Simulation summary

- monoclinic N₈Nb₃TiY₂ (No. 8): DFT-r2SCAN net spin moment 0.0 μB/atom
- tetragonal Fe₃Se (No. 129): DFT-r2SCAN (remark: the magnetic order is undecided) net spin moment 2.1 μB/atom
- BaInO (Pmma): DFT-r2SCAN net spin moment 0.0 μB/atom
- cubic Rh₄SbSc₃Te₃Ti (No. 215): DFT-r2SCAN net spin moment 0.0 μB/atom
- MgCdSi2As4 (I-4): DFT-r2SCAN net spin moment 0.0 μB/atom
- tetragonal Cl₅InSn₂ (No. 140): r2SCAN+rVV10 net spin moment 0.0 μB/atom
- TiW7 (P4/mmm): DFT-r2SCAN net spin moment 0.0 μB/atom
- trigonal AlN (aluminum nitride) (No. 156): DFT-r2SCAN net spin moment 0.0 μB/atom
- monoclinic FeMgO₆SrY (No. 7): DFT-r2SCAN net spin moment 0.0 μB/atom
- cubic Ho₃S₄ (No. 220): DFT-r2SCAN (remark: 4f moments left out) net spin moment 0.0 μB/atom
- MgTiVO4 (P4122): r2SCAN+U net spin moment 0.0 μB/atom
- tetragonal Pd₂PtZr (No. 123): DFT-r2SCAN net spin moment 0.0 μB/atom